Task: estimate the PBE+D3(BJ) result for a two-dimensional (2D) nanosheet of InGaSSe (R3m) (1L).
Answer: formation energy -0.50 eV/atom

Q: What does PBEsol give for SnSiGe$_{2}$ (P$\bar{4}$m2)?
A: The volume is 24.6 Å³/atom.

Task: estimate the GFN1-xTB (tight binding) result for Ge$_{3}$Si$_{13}$ (Cm).
Answer: calculated widest gap near the Fermi level 0.433 eV and calculated gap between filled and empty levels 0.433 eV

Task: estimate the HSE06@PBE result for Cs$_{2}$Au$_{2}$Br$_{3}$Cl$_{3}$(110) (Fmm2) (4.0 Å thin film) (remark: doubtful: the k-mesh, or the interpolation on it, may be too coarse).
Answer: calculated band gap 2.29 eV

In experiments on undoped TiO2 (rutile, P42/mnm), the band gap is 3.02 eV.
Task: estimate the AM05 result for a $\mathrm{Nb_{Ti}}$ center in rutile TiO$_{2}$ (P4$_{2}$/mnm) (1/8 substitution).
Answer: calculated widest gap near the Fermi level 1.951 eV and calculated gap between filled and empty levels 0.000 eV

Task: estimate the PBEsol result for In$_{2}$AlGaAs$_{3}$Sb (Pm).
Answer: volume 26.9 Å³/atom

Q: What does PBEsol give for B2 MnV(110) (12.1 Å thin film) (remark: doubtful)?
A: The mean distance to the nearest neighbour is 2.413 Å, the distance between the film's outermost nuclei is 10.01 Å and the shortest distance between two atoms is 2.338 Å.

Q: What does LDA give for a $\mathrm{Sb_{Sn}}$ center in SnSi$_{3}$C$_{2}$Ge$_{2}$ (P3m1) (1/4 substitution)?
A: The density of states within about 0.4 eV of the Fermi level is 0.164 states/eV per atom.

Q: What does LDA give for a neutral $\mathrm{W_{Mo}}$ center in WMoSe$_{4}$ (P$\bar{6}$m2) (+0.75% biaxial (0001) strain, 24-atom supercell, elemental reference states) (remark: doubtful: it includes the strain energy of another functional's geometry)?
A: The formation energy is 0.36 eV.

Q: What does optB88-vdW give for Nb$_{2}$WMoS$_{8}$ (Pmm2)?
A: The density of states within about 0.4 eV of the Fermi level is 0.387 states/eV per atom.

Task: estimate the revPBE+D3(BJ) result for CsLiBrCl (P4/nmm) (remark: doubtful).
Answer: hole mass (harmonic mean over directions) 0.879 m_e

Task: estimate the rev-vdW-DF2 result for a two-dimensional (2D) nanosheet of B$_{2}$CTe (R3m) (1L).
Answer: cleavage energy 0.67 J/m2

Q: What does rev-vdW-DF2 give for a neutral Nb-on-W antisite in NbWSe4 (P-6m2) (24-atom cell, from the pure elements)?
A: The formation energy is -0.98 eV.

Task: estimate the PBEsol result for NaAgH$_{2}$F$_{4}$(010) (C2/m) (8.8 Å thin film).
Answer: ionization energy 5.75 eV

Task: estimate the HSE06 result for CuIn$_{2}$PS$_{2}$(100) (I$\bar{4}$m2) (8.0 Å thin film).
Answer: calculated band gap 0.84 eV

Q: What does PBE give for a neutral $\mathrm{V_{Zn}}$ center in ZnSnAs$_{2}$ (P3m1) (calculated in a cell of 36 atoms)?
A: The calculated gap between filled and empty levels is 0.000 eV.

Q: What does PBEsol give for a $\mathrm{O_{N}}$ center in VWN$_{2}$ (P$\bar{6}$m2) (doped with 12.5% oxygen)?
A: The density of states within about 0.4 eV of the Fermi level is 0.531 states/eV per atom.

Task: estimate the RPBE result for HfZrTiN$_{3}$ (Fmm2).
Answer: volume 11.5 Å³/atom

Q: What does TPSS give for a slab cut parallel to the (100) plane of ZrO$_{2}$ (about 10 Å thick, with selenium in place of the outermost oxygen)?
A: The ionization energy is 5.76 eV.

Q: What does PBEsol give for Ag substituting for Cu in LaYAuCuO4 (P-6m2) (1 in 6)?
A: The substitution energy is 0.57 eV.

Q: What does PBE give for the (010) surface of ZrGe2SiO8 (Cmmm) (9.6 Å film)?
A: The electron affinity is 4.88 eV.

Q: What does SCAN give for TaW$_{6}$ (Fmmm) (remark: doubtful: the average over energy may be far from the value at the Fermi level itself, and can even change the other way)?
A: The density of states within about 0.4 eV of the Fermi level is 0.418 states/eV per atom.

Q: What does PBE give for the (101) surface of L10 NiFe (P4/mmm) (12.3 Å film)?
A: The density of states within about 0.2 eV of the Fermi level is 0.819 states/eV per atom, the spin polarisation near the Fermi level is -57.80 % and the largest spin moment on one atom is 2.822 μB.

Q: What does RPBE give for a slab cut parallel to the (100) plane of CsNa$_{2}$BO$_{3}$ (about 9 Å thick, with sulfur in place of the outermost oxygen)?
A: The ionization energy is 3.21 eV.